With HSE06 (partly with r2SCAN force constants) + T-matrix and Boltzmann transport, we obtain for Sr on In's site in ZnInGaO4 (R3m) (ordered model, charge -1, no free-carrier scattering, averaged over directions) (remark: the same calculation in r2SCAN missed its lab check on dopants that give free carriers; the defect's scattering is probably a little low; the real, disordered material conducts heat much less well) a threshold defect concentration (lowering the lattice thermal conductivity at 300 K by 10%) of 1.8e+20 cm⁻³.
With r2SCAN on HSE06 geometries, we obtain for Mn_Ga–As_N in GaN (charge +2, spin 1, about C3v symmetry, nucleus: N with 1 Mn at 1.81 Å and 3 Ga at 2.01 to 2.03 Å, 1.81 Å from the atom with the most spin, mean of 3 alike) a quadrupole coupling eQVzz/h of ¹⁴N of 0.51 MHz and a net spin on the atom (in its Voronoi cell) of -0.035 electrons.